Computed values

Formula	Space group	Case	lab value	Functional	Result
Ru7Rh3	P3m1, trigonal	-	-	PBEsol	unit-cell edge length a 2.692 Å; unit cell dimension c 21.32 Å; density ρ 12.61 g/cc; mean nearest-neighbour distance 2.617 Å; smallest first-neighbour distance of rhodium 2.642 Å; maximum first-shell Rh–neighbour separation r_max 2.705 Å
SrZrNi4P4	C2/m	-0.5% biaxial strain in the (100) plane	-	PBEsol	unit-cell edge length a 10.11 Å; b 3.791 Å; unit cell dimension c 7.638 Å; density ρ 6.576 g/cc; mean nearest-neighbour distance 2.342 Å; smallest first-neighbour distance of strontium 2.957 Å
Heusler Ni2MnSn	-	under biaxial strain of -1.6% in the (111) plane	unstrained Ni2MnSn (L2_1 Heusler, Fm-3m): a = 6.05 Å	PBEsol	unit-cell edge length a 5.922 Å; density ρ 9.313 g/cc; mean nearest-neighbour distance 2.544 Å; smallest first-neighbour distance of tin 2.556 Å; maximum first-shell Sn–neighbour separation r_max 2.591 Å; strain perpendicular to the (111) plane 1.289 %
Sn2GeSe3	P-3m1	-0.75% biaxial strain in the (0001) plane	-	PBE	unit-cell edge length a 4.159 Å; unit cell dimension c 10.36 Å; density ρ 5.852 g/cc; mean nearest-neighbour distance 2.936 Å; smallest first-neighbour distance of germanium 2.867 Å; maximum first-shell Ge–neighbour separation r_max 2.867 Å
Ti3V2N5	R-3m, rhombohedral	+2% axial strain in the [0001] direction	-	r2SCAN	unit-cell edge length a 2.950 Å; unit cell dimension c 36.85 Å; density ρ 5.662 g/cc; mean nearest-neighbour distance 2.095 Å; smallest first-neighbour distance of nitrogen 2.086 Å; maximum first-shell N–neighbour separation r_max 2.122 Å
Pb2Hg3S5	I-4m2, tetragonal	under biaxial strain of -1% in the (001) plane	-	PBEsol	unit-cell edge length a 4.230 Å; unit cell dimension c 31.95 Å; density ρ 6.833 g/cc; mean nearest-neighbour distance 2.630 Å; smallest first-neighbour distance of mercury 2.554 Å; maximum first-shell Hg–neighbour separation r_max 2.555 Å
CsRbSnI6	F-43m, cubic	under biaxial strain of -0.75% in the (111) plane	-	PBEsol	unit-cell edge length a 11.46 Å; density ρ 4.843 g/cc; mean nearest-neighbour distance 3.126 Å; smallest first-neighbour distance of tin 2.865 Å; maximum first-shell Sn–neighbour separation r_max 2.865 Å; strain perpendicular to the (111) plane 0.444 %
ordered CdSe0.5Te0.5	P3m1, trigonal	-	-	PBEsol	unit-cell edge length a 4.433 Å; unit cell dimension c 7.256 Å; density ρ 5.800 g/cc; mean nearest-neighbour distance 2.675 Å; minimum Cd–neighbor distance d_min 2.630 Å
PVO4	Cmmm, orthorhombic	under biaxial strain of +1.2% in the (001) plane	-	PBEsol	unit-cell edge length a 6.238 Å; b 6.339 Å; unit cell dimension c 2.641 Å; density ρ 4.640 g/cc; mean nearest-neighbour distance 1.747 Å; smallest first-neighbour distance of oxygen 1.678 Å
ordered In0.5Ga1.5O3	Cm, monoclinic	-3% axial strain in the [001] direction	-	PBE	unit-cell edge length a 12.80 Å; b 3.160 Å; unit cell dimension c 5.963 Å; density ρ 5.938 g/cc; mean nearest-neighbour distance 1.932 Å; smallest first-neighbour distance of indium 2.015 Å
VMoN2	P-6m2, hexagonal	under biaxial strain of -0.5% in the (0001) plane	-	PBEsol	unit-cell edge length a 2.766 Å; unit cell dimension c 10.94 Å; density ρ 8.013 g/cc; mean nearest-neighbour distance 2.084 Å; smallest first-neighbour distance of nitrogen 2.044 Å; maximum first-shell N–neighbour separation r_max 2.160 Å
ordered Hf0.5Zr0.25Ti0.25O2	Pm, monoclinic	+0.8% axial strain in the [010] direction	-	PBEsol	unit-cell edge length a 5.321 Å; b 3.420 Å; unit cell dimension c 7.540 Å; density ρ 7.797 g/cc; mean nearest-neighbour distance 2.019 Å; smallest first-neighbour distance of titanium 1.937 Å